{"formula": "LaGeSi", "sg": "Immm", "xc": "r²SCAN", "electrons per atom (filled shells, Ge 4p)": 2.7, "band centre from the Fermi level (filled shells, Ge 4p) [eV]": -3.27, "electrons per atom (filled shells, Si 3p)": 2.7, "band centre from the Fermi level (filled shells, Si 3p) [eV]": -3.73}
{"formula": "CsRb2HgF6", "sg": "P21/c", "xc": "r²SCAN", "electrons per atom (filled shells, F 2p)": 5.7, "band centre from the valence band top (filled shells, F 2p) [eV]": -2.10}